DFT results

1. freestanding ZrO2 membrane with (010) faces and 4 cation layers, derived from the polar oIII polymorph (Pca2_1), polar axis c, with 2 H2O taken up on each face per 27 Å² cell: HSE06 on r²SCAN+rVV10 geometries (remark: this method missed its lab check; it may have no barrier to the lower form; sensitive to the arrangement of H; only metastable; the k-mesh can miss a band edge) ionisation energy (from the bulk band edge, mean of both faces) 8.01 eV
2. freestanding HfO2 membrane with (110) faces and 10 cation layers, derived from the polar oIII polymorph (Pca2_1), polar axis c, bare: one-shot HSE06 on r²SCAN+rVV10 orbitals and geometries (remark: this method missed its lab check; the k-mesh can miss a band edge) ionisation energy (from the bulk band edge, mean of both faces) 7.00 eV
3. freestanding Hf0.5Zr0.5O2 membrane with (011) faces and 8 cation layers, derived from the polar oIII polymorph (Pca2_1), polar axis c, Hf and Zr in alternate planes, 1×2 cell, with 3 × (OH⁻ added on the positive face and H⁺ added on the negative face) per 75 Å² cell: one-shot HSE06 on r²SCAN+rVV10 orbitals and geometries (remark: not checked against measurements; it may have no barrier to the lower form; sensitive to the arrangement of H; only metastable; the k-mesh can miss a band edge) ionisation energy (polarization's positive face) 7.37 eV, ionisation energy (polarization's negative face) 7.29 eV, electron affinity (polarization's positive face) 1.98 eV, electron affinity (polarization's negative face) 1.90 eV, theoretical band gap (counting any surface states) 5.39 eV